According to GLLB-SC, GaAsS₄ (space group I4̄) (under 3 GPa) has a calculated smallest direct gap of 3.253 eV. At the r²SCAN level, CdMgSrN₂ (space group I4mm) shows a lowest optical phonon at the zone centre (negative if imaginary) of -201.6 cm⁻¹. According to PBEsol, ordered In₀.₄Al₀.₆P (space group I4̄m2) (under 1 GPa) has a lowest optical phonon at the zone centre (negative if imaginary) of 57.57 cm⁻¹. According to LDA, ZnAuZrMg (space group F4̄3m) (remark: without LO-TO splitting) has a top optical phonon of 266 cm⁻¹. At the r²SCAN level, AlInAsSb (space group Pmm2) (ε_biax = -1.2% in the (100) plane) shows a volume of 28.3 Å³ per atom. According to PBEsol, NaBiSeTe (space group R3m) has an elastic constant C33 of 43.29 GPa, an elastic constant C44 of 19.17 GPa, a Poisson's ratio (Hill average) of 0.261, a longitudinal speed of sound in a polycrystal of 3.055 km/s, a transverse speed of sound in a polycrystal of 1.738 km/s and an elastic Debye temperature of 186.9 K. According to PBEsol, Cu2ZrSe3 (space group C2/m) has an energy of formation of -0.76 eV per atom. At the HSE03 level, AgZr₂Y₂ (space group I4/mmm) shows a calculated band gap of 0.00 eV. At the PBEsol level, TiSiC₂ (space group P3m1) shows an energy of formation of -0.11 eV per atom. According to PBEsol, LiInCaS₃ (space group C2/m) has a static permittivity of 21.5. At the r²SCAN level, Ta4AlW5 (space group P4/mmm) (-1% biaxial strain in the (001) plane) shows a strain normal to the (001) plane of 1.004 %. At the r²SCAN level, Al3GaTiO8 (space group Cm) shows a highest zone-centre vibration of the computed cell of 882.6 cm⁻¹ and an energy of mixing from Ga4TiO8 and Al4TiO8 in the C2/m structure of 6.104 meV/atom. According to rev-vdW-DF2, TaS₂H (space group R3m) has a bulk modulus of 58 GPa. At the evGW0@r2SCAN level, InSrS₂Cl (space group C2/m) (constrained to the SrBiS₂Cl lattice) shows a calculated band gap of 2.84 eV. According to mBEEF, Al₅Cu (space group C2/m) has a density of states within about 0.2 eV of the Fermi level of 0.353 states/eV per atom. According to vdW-DF-cx, Li5PS (space group P4/mmm) has a hole mass (harmonic mean over directions) of 0.453 m_e, a shear modulus (Hill average) of 38.21 GPa, a Young's modulus (Hill average) of 88.79 GPa, an elastic constant C11 of 108.4 GPa and an elastic constant C12 of -0.74 GPa.